DFT results

orthorhombic KPaPuS4 in Imma, orthorhombic
functional: r2SCAN+rVV10
Vzz(K): 0.085 ×10²¹ V/m²
(Vxx − Vyy)/Vzz at the K site: 0.24
K quadrupolar coupling constant CQ (absolute value): 0.123 MHz
highest NQR transition frequency for K: 0.062 MHz

Y2ScAg3 in P4/mmm
functional: r²SCAN
mean atoms-in-molecules (AIM) charge on Y: 1.58 e
mean atoms-in-molecules (AIM) charge on Sc: 1.54 e
mean atoms-in-molecules (AIM) charge on Ag: -1.57 e

trigonal RbCoZnH6 in P312, trigonal
functional: r²SCAN
hole effective mass mh* in the (001) plane: 5.8 m_0
c-axis hole effective mass: 18 m_0

monoclinic KBiCl4 in C2/c, monoclinic
functional: r2SCAN+rVV10
average volume per atom: 33.3 Å^3/atom

V3Mo2Al in P4/mmm
functional: r²SCAN
E_form: -0.18 eV per atom

Mg6AuIn in P4/mmm
functional: r²SCAN
L* value: 92
CIE 1976 a* coordinate: -1
b*: 0.00
chroma (C*ab): 1

Rb2AuH in Cmcm
functional: r2SCAN+rVV10
average electron effective mass: 0.56 m_0

Sc2Co5ZnSi2 in P4/mbm
functional: r²SCAN
NN Co–Si separation: 2.24 Å
NN Co–Zn separation: 2.55 Å
NN Sc–Si separation: 2.62 Å